Calculated properties

Calculations on the neutral point defect Sn$_{\mathrm{i}}$ in La$_{2}$Pd$_{6}$BSn [C2/m, No. 12] (30-atom cell, from the pure elements) with r²SCAN+D3(BJ)+SOC (remark: doubtful: it includes the strain energy of another functional's geometry) yield a defect formation enthalpy ΔH$_{f}$ of 0.16 eV.